r²SCAN+rVV10 shifted to the HSE06 gap run on Ag2KRb3As2 (space group Pm) finished: refractive index at long wavelengths = 2.55, electronic permittivity = 6.50, refractive index at 589 nm = 3.19, birefringence at long wavelengths = 0.387, birefringence at 589 nm = 0.894, onset of direct absorption at 1 per μm = 2.14 eV
r²SCAN+U shifted to the HSE06 gap run on MnCu2O4 (space group I41/amd) finished: refractive index at long wavelengths = 2.91, electronic permittivity = 8.45, refractive index at 589 nm = 4.63, birefringence at long wavelengths = 0.992, birefringence at 589 nm = 2.758, onset of direct absorption at 1 per μm = 1.51 eV
r²SCAN+rVV10 shifted to the HSE06 gap run on C16H12FeN8 (space group C2/c) finished: refractive index at long wavelengths = 1.82, electronic permittivity = 3.32, refractive index at 589 nm = 1.88, birefringence at long wavelengths = 0.146, birefringence at 589 nm = 0.173, Abbe number = 17
r²SCAN shifted to the HSE06 gap run on calcium zinc oxysulfide (space group Cmc21) finished: refractive index at long wavelengths = 2.05, electronic permittivity = 4.21, refractive index at 589 nm = 2.11, birefringence at long wavelengths = 0.108, birefringence at 589 nm = 0.123, Abbe number = 24
r²SCAN shifted to the HSE06 gap run on Sr2Si2O5(OH)2·H2O (space group Fdd2) finished: refractive index at long wavelengths = 1.60, electronic permittivity = 2.55, refractive index at 589 nm = 1.61, birefringence at long wavelengths = 0.010, birefringence at 589 nm = 0.011, Abbe number = 74
r²SCAN+U shifted to the HSE06 gap run on SrMn2P2O8 (space group P-1) finished: refractive index at long wavelengths = 1.66, electronic permittivity = 2.76, refractive index at 589 nm = 1.68, birefringence at long wavelengths = 0.011, birefringence at 589 nm = 0.011, Abbe number = 63
r²SCAN shifted to the HSE06 gap run on CuSb3P6O24 (space group R3) finished: refractive index at long wavelengths = 1.73, electronic permittivity = 2.99, refractive index at 589 nm = 1.80, birefringence at long wavelengths = 0.011, birefringence at 589 nm = 0.012, Abbe number = 9.5
r²SCAN+rVV10 shifted to the HSE06 gap run on Br3AsF6 (space group P-1) finished: refractive index at long wavelengths = 1.75, electronic permittivity = 3.05, refractive index at 589 nm = 1.80, birefringence at long wavelengths = 0.484, birefringence at 589 nm = 0.573, Abbe number = 16
r²SCAN shifted to the HSE06 gap run on ZrHfSr2O6 (space group Fm-3m) finished: refractive index at long wavelengths = 1.96, electronic permittivity = 3.85, refractive index at 589 nm = 2.00, Abbe number = 39, onset of direct absorption at 1 per μm = 5.39 eV, theoretical onset above band gap = 0.30 eV
r²SCAN+rVV10 shifted to the HSE06 gap run on TlCmS2 (space group R-3m) finished: refractive index at long wavelengths = 2.65, electronic permittivity = 7.04, refractive index at 589 nm = 2.87, birefringence at long wavelengths = 0.008, birefringence at 589 nm = 0.029, onset of direct absorption at 1 per μm = 3.03 eV
r²SCAN+rVV10 shifted to the HSE06 gap run on LaLiRbBr5 (space group C2/c) finished: refractive index at long wavelengths = 1.72, electronic permittivity = 2.95, refractive index at 589 nm = 1.75, birefringence at long wavelengths = 0.027, birefringence at 589 nm = 0.029, Abbe number = 32
r²SCAN shifted to the HSE06 gap run on ZnIrCsH6 (space group P312) finished: refractive index at long wavelengths = 1.98, electronic permittivity = 3.92, refractive index at 589 nm = 2.04, birefringence at long wavelengths = 0.115, birefringence at 589 nm = 0.138, Abbe number = 23